Compound; Space group; Functional; Remark; Result
HgCd3S4; P-43m; r2SCAN; -; high-frequency dielectric constant ε_∞ (r2SCAN) 6.25
calcium tantalum molybdenum oxide Ca₂TaMoO₆; P2₁/m; r²SCAN with independent particles and HSE06's gap, where absorption reaches 1 per μm; by direct transitions alone, 0.16 eV above the indirect gap; photon energy at which the absorption coefficient reaches 1 μm⁻¹ 2.32 eV
PbSn3Se4; Pm; a photodiode's simulation (drift-diffusion, with HSE06's gap and carriers and r²SCAN+rVV10's spectrum); -; "photodiode 3 dB bandwidth 7.72 GHz; bandwidth-efficiency product (BEP) 7.56 GHz; saturation photocurrent per unit area 1920.1 A/cm²; photodiode quantum efficiency (QE) at 980 nm 98 %"
sodium samarium sulfide NaSmS₂; R3̄m; HSEsol; -; ΔH_f -2.04 eV/atom